DFT results

At the r2SCAN+rVV10 level, C10H12FeN6O2PdS4 [No. 2] shows an elastic tensor component C24 of -3.7 GPa, an elastic tensor component C25 of 0.0 GPa, an elastic tensor component C26 of -2.6 GPa, an elastic tensor component C34 of -8.8 GPa, an elastic tensor component C35 of -2.7 GPa and an elastic tensor component C36 of 0.2 GPa.

According to r2SCAN, Er1 Li1 O8 W2 [No. 13] has an elastic tensor component C46 of 16.3 GPa.

At the r2SCAN level, Au4 Pd1 Zn1 [No. 12] shows an elastic tensor component C11 of 190 GPa, an elastic tensor component C12 of 143 GPa, an elastic tensor component C13 of 127 GPa, an elastic tensor component C22 of 177 GPa, an elastic tensor component C23 of 147 GPa and an elastic tensor component C33 of 200 GPa.

At the r2SCAN level, CaTeO4 (calcium tellurate) [No. 13] shows an elastic tensor component C11 of 182 GPa, an elastic tensor component C12 of 85.1 GPa, an elastic tensor component C13 of 88.9 GPa, an elastic tensor component C22 of 140 GPa, an elastic tensor component C23 of 53.7 GPa and an elastic tensor component C33 of 229 GPa.

At the r2SCAN+rVV10 level, Cl18 Cs1 Fe1 La1 Zr6 [No. 163] shows an elastic tensor component C11 of 36.4 GPa, an elastic tensor component C12 of 13.6 GPa, an elastic tensor component C13 of 13.3 GPa, an elastic tensor component C33 of 38.6 GPa, an elastic tensor component C44 of 10.2 GPa and an elastic tensor component C15 of -2.0 GPa.

According to r2SCAN, La2RuPd [Amm2] has an elastic tensor component C11 of 79.3 GPa, an elastic tensor component C12 of 56.9 GPa, an elastic tensor component C13 of 69.9 GPa, an elastic tensor component C22 of 78.8 GPa, an elastic tensor component C23 of 54.3 GPa and an elastic tensor component C33 of 94.9 GPa.

At the r2SCAN level, Au2 Ca3 Si4 [No. 12] shows an elastic tensor component C11 of 104 GPa, an elastic tensor component C12 of 59.4 GPa, an elastic tensor component C13 of 49.3 GPa, an elastic tensor component C22 of 143 GPa, an elastic tensor component C23 of 66.0 GPa and an elastic tensor component C33 of 121 GPa.

At the r2SCAN level, Au4 Cu5 Ga1 [No. 2] shows an elastic tensor component C44 of 36.5 GPa, an elastic tensor component C55 of 36.1 GPa, an elastic tensor component C66 of 28.7 GPa, an elastic tensor component C14 of 11.2 GPa, an elastic tensor component C15 of 9.4 GPa and an elastic tensor component C16 of -11.4 GPa.

According to r2SCAN, La2MgZn [P4/mmm] has an elastic tensor component C11 of 56.8 GPa, an elastic tensor component C12 of 36.7 GPa, an elastic tensor component C13 of 32.3 GPa, an elastic tensor component C33 of 49.6 GPa, an elastic tensor component C44 of 36.4 GPa and an elastic tensor component C66 of 33.5 GPa.

According to r2SCAN+U, Ni(VO)2(PO4)2·4H2O [No. 87] has an elastic tensor component C11 of 162 GPa, an elastic tensor component C12 of 52.7 GPa, an elastic tensor component C13 of 41.7 GPa, an elastic tensor component C33 of 129 GPa, an elastic tensor component C44 of 21.1 GPa and an elastic tensor component C66 of 40.5 GPa.

According to r2SCAN, beta-dipotassium chromate (remark: elastically unstable) has an elastic tensor component C11 of 64.6 GPa, an elastic tensor component C12 of 19.9 GPa, an elastic tensor component C13 of 19.1 GPa, an elastic tensor component C22 of 44.4 GPa, an elastic tensor component C23 of 17.2 GPa and an elastic tensor component C33 of 52.3 GPa.

According to r2SCAN, CaCuGe2O6 [C2/c] (remark: elastically unstable) has an elastic tensor component C46 of 23.4 GPa.